r2SCAN predicts that Sr3In6Sn5 [No. 59] has a volume of 30.2 Å³/atom.
r2SCAN predicts that Sc2Ti2O5S2 [No. 139] has a volume of 13.7 Å³/atom.
r2SCAN+rVV10 predicts that RbLiTiTe3 [No. 11] has a volume of 30.4 Å³/atom.
r2SCAN predicts that Ti2Fe2RhIrAl2 [No. 115] has a volume of 13.1 Å³/atom.
r2SCAN predicts that Sc2Fe3Al [No. 166] has a volume of 15.3 Å³/atom.
r2SCAN+rVV10 predicts that C16H16BrNO5 [No. 4] has a volume of 9.5 Å³/atom.
r2SCAN predicts that BiScTaO6 [No. 102] has a volume of 12.9 Å³/atom.
r2SCAN gives YTaAl [P4/nmm] a volume of 22.6 Å³/atom.
r2SCAN+rVV10 gives Na3Tl3PbCl8 [No. 166] a volume of 28.4 Å³/atom.
r2SCAN predicts that La12Ir5Pt2 [No. 12] has a volume of 31.2 Å³/atom.
r2SCAN predicts that LaRh6Sn4 [No. 187] has a volume of 18.4 Å³/atom.
r2SCAN predicts that Y3Pd2Al [No. 123] has a volume of 22.2 Å³/atom.
r2SCAN predicts that Na2CaHf3O8 [No. 160] has a volume of 14.0 Å³/atom.
r2SCAN+rVV10 predicts that C14H17IO3 [No. 2] has a volume of 9.7 Å³/atom.
r2SCAN predicts that Y2Sc3In4 [No. 62] has a volume of 25.6 Å³/atom.
r2SCAN gives Sr4ZnSn [No. 2] a volume of 39.9 Å³/atom.